At the scalar-relativistic PBE0 level, an isolated pair of neutral La atoms (lowest electronic state found, relative to the separate atoms) (remark: not checked against measurements) shows a pair potential V(r) at r = 1.4 Å of 77.65 eV, a pair potential V(r) at r = 1.5 Å of 52.54 eV, a pair potential V(r) at r = 1.6 Å of 34.80 eV, a pair potential V(r) at r = 1.8 Å of 14.28 eV, a pair potential V(r) at r = 2 Å of 4.516 eV and a pair potential V(r) at r = 2.2 Å of -0.233 eV.
At the scalar-relativistic LDA level, an isolated pair of neutral Ru and Xe atoms (lowest electronic state found, relative to the separate atoms) (remark: not checked against measurements) shows a pair potential V(r) at r = 2.4 Å of -0.369 eV, a pair potential V(r) at r = 2.6 Å of -0.351 eV, a pair potential V(r) at r = 2.8 Å of -0.228 eV, a pair potential V(r) at r = 3 Å of -0.251 eV and a pair potential V(r) at r = 3.25 Å of -0.219 eV.
According to scalar-relativistic r2SCAN, an isolated neutral Mg–Pb atom pair (lowest state found, referenced to the free atoms) (remark: not checked against measurements) has a pair potential V(r) at r = 0.6 Å of 830.0 eV, a pair potential V(r) at r = 0.7 Å of 499.3 eV, a pair potential V(r) at r = 0.8 Å of 316.0 eV and a pair potential V(r) at r = 0.9 Å of 203.5 eV.
According to scalar-relativistic MP2, an isolated neutral S–Y atom pair (lowest state found, referenced to the free atoms) (remark: not checked against measurements; less sure, as one determinant describes the pair poorly) has a pair potential V(r) at r = 1.2 Å of 51.11 eV.